PBE gives a gallium dopant on a silicon site (next to 1 Ge and 3 Si) in SiGe (P2$_1$/m, monoclinic) (under -1.2% of biaxial strain in the (001) plane ({110} on the underlying cubic axes), 6.25% Ga) a lattice constant a of 5.532 Å, a lattice constant b of 3.925 Å, a lattice constant c of 8.016 Å, a mean distance from the doped site to its 4 nearest neighbours of 2.424 Å and a change in volume per atom of 0.322 %.
PBE+D3(BJ) gives Cl substituting for O (site 2 of 3) in Te2GeO6 (P21/c) (1 in 24) (remark: doubtful: it includes the strain energy of another functional's geometry) a substitution energy of 1.65 eV.
LDA predicts that a (010)-oriented surface of brookite (TiO$_2$) (13.8 Å film) has an electron affinity of 5.85 eV. As measured, TiO2 (phase not stated) has an electron affinity of 4.1 eV (from conduction band minimum versus vacuum).
revPBE predicts that a neutral hydrogen interstitial defect in Ge$_3$Si$_3$N$_8$ (P31c, trigonal) (28-atom cell) (remark: doubtful) has a net spin moment of the cell of 0.244 μB and a largest spin moment on one atom of 0.007 μB.